First-principles data

We ran PBE on the (110) cubic gallium(III) antimonide surface (8.8 Å thick film) and found that its surface energy per unit area is 0.44 J m-2.

We ran PBE on a vanadium atom occupying a Ta lattice site (site 3 of 3) in Ti₃Ta₃C₄Si₂ (P3m1, #156) (1/12 substitution) and found that its lattice parameter a is 3.116 Å, its lattice parameter c is 17.79 Å, its mean distance between the dopant and its 6 nearest neighbours is 2.188 Å and its atomic volume change ΔΩ/Ω0 is -0.758 %.

When a neutral Sn vacancy in ilmenite-type cadmium metastannate (30-atom simulation cell) is calculated with LDA, the total magnetization of the cell is 4 μB and the maximum site-projected spin moment is 0.470 μB.

We ran PBE on NaAgP₄Bi₂Se₁₂ (P1, #1) and found that its formation enthalpy is -0.26 eV per atom.

When a nanosheet of HfTiS₄ (P2/m, #10) (number of layers: 2) is calculated with PBE+D3(BJ), the cleavage energy is 0.47 J m-2.

We ran HSEsol on the (010) Ge₅SSe₂Te₂ surface (Cm, #8) (4.0 Å thick film) and found that its theoretical VBM–CBM gap is 1.94 eV.

We ran PBEsol on H substituting for O in GeSiN2O (Cc) (1 in 6) and found that its total magnetization of the cell is 1 μB and its maximum site-projected spin moment is 0.186 μB.

We ran LDA on the (11-20) surface of PdNi (R-3m) (4.0 Å film) and found that its work function is 4.77 eV.

We ran vdW-DF2 on the (110) TiWSi₄ surface (F222, #22) (6.1 Å thick film) and found that its work function is 4.26 eV.

When ilmenite nickel titanium trioxide is calculated with PBEsol, the theoretical largest energy gap near the Fermi level is 0.767 eV and the theoretical gap between the highest occupied and lowest unoccupied levels is 0.767 eV.

In experiments on Ti2O3 (R-3c), the work function is 3.9 eV (single crystal, (10-12) face, UHV cleaved). When the (0001) corundum-type dititanium trioxide surface (R3̄c, #167) (7.0 Å thick film) is calculated with LDA, the work function is 3.36 eV.

When BAlP₂ (R3m, #160) is calculated with revTPSS, the theoretical minimum direct energy gap is 1.585 eV.